First-principles data

Crystal; Symmetry; System; Theory; Remark; Result
Pt in place of one N atom 0.8 Å below the N-terminated ε-TaN(10-11) surface; -; Pt relaxes off the site; BEEF-vdW on rescaled rev-vdW-DF2 geometries; the same calculation in rev-vdW-DF2 missed its lab check on pure metals; "substitutional energy of Pt in place of N (Pt from bulk Pt, N to NH3 gas − 3/2 H2) 0.83 eV; impurity segregation energy, E(this site) − E(same site type 4.8 Å deep) -5.76 eV"
CoFe; Pm-3m; tensile loading in the [100] direction, uniaxial stress state; RPBE; -; "true stress σ at a tensile strain of 13.2% 12.0 GPa; true stress σ at a tensile strain of 15% 11.6 GPa"
near-interface O vacancy in HfSiO4/Si(001); -; 7.1 Å into the amorphous HfSiO4 from interface 1, the upper (001) face of Si against HfSiO4, total charge +1, reaction: H in the O vacancy → the vacancy + H on a nearby anion; HISS + transition-state theory with a kT/h prefactor; "one path at one site in one model; not checked against measurements"; "log10(k_forward [s⁻¹]), ZPE included, at 125 °C -23.2; log10(k_forward [s⁻¹]), ZPE included, at 400 °C -8.2"
amorphous Ta2O5 with 4.7 OH groups/nm²; -; "N atom (in C8H24N4Ta; bonded to 2 C and Ta; accepting an H bond from O; one of 4 alike) of the adsorbed product of the step O-H* + Ta(NMe2)5 → O-Ta(NMe2)4* + HNMe2, surface coverage 0.79 nm⁻²"; r²SCAN ΔSCF on r²SCAN+rVV10 geometries; "its lab check passed, but had no case like this; one small patch, and a learned potential made the glass; the surface is metastable, as it has a lower form; the product may have lower forms"; N 1s binding energy (referenced to the vacuum level of the adsorbate-free surface, calibrated to one measured line) 402.28 eV
hydroxylated monoclinic ZrO2(-111) surface bearing 4.5 bridging OH per nm²; -; "reaction O-H* + (O)2Zr(NEtMe)2* → (O)3Zr(NEtMe)* + HNEtMe (later ligand exchange; following O-H* + Zr(NEtMe)4 → O-Zr(NEtMe)3* + HNEtMe and then O-H* + O-Zr(NEtMe)3* → (O)2Zr(NEtMe)2* + HNEtMe; the grafted Zr is bonded to four O of the surface), cell area 1.33 nm²"; RPBE//r²SCAN+rVV10; "not checked against measurements; may be largely strain; the initial surface has a lower form"; "E(separated products) − E(initial state) 0.34 eV; energy of reaction to the adsorbed products, without desorption -0.37 eV"
aqueous HF + Si(OH)3(SiH(SiH3)2) reaction that gives SiF(OH)3 + SiH2(SiH3)2; -; 1 mol dm⁻³ in pure water, undissociated forms, no explicit solvent; ωB97M-V/SMD//B3LYP-D4; "checked against only a few measurements; the continuum hydrates HF too weakly"; "ΔrG(25 °C) -154.5 kJ mol⁻¹; Eel(products) − Eel(reactants) -140.6 kJ mol⁻¹"
O vacancy defect near the polar-face SiO2/4H-SiC interface, model no. 3; -; interface 2, 4H-SiC (000-1) (C face)/amorphous SiO2, d = 3.1 Å into the SiO2, site bonded to 2 Si atoms; HSE06; "one site in one model; shallow levels aren't counted"; q (stable for all EF in the 4H-SiC gap) 0.00 e
an interstitial O2 molecule in amorphous Ga-Zn oxide (Ga:Zn = 1:1); -; at a site beside a void where it rests at charge 0 as a triplet O2 molecule, with O bonded to Zn at 2.36 Å, and O bonded to no metal; r2SCAN; "a learned potential made the glass; not checked against measurements, and a related check on crystals missed; one site in one model"; "(2-/0) level's depth below the conduction band minimum 0.66 eV; (-/0) level's depth below the conduction band minimum 0.77 eV; (2-/-) level's depth below the conduction band minimum 0.55 eV"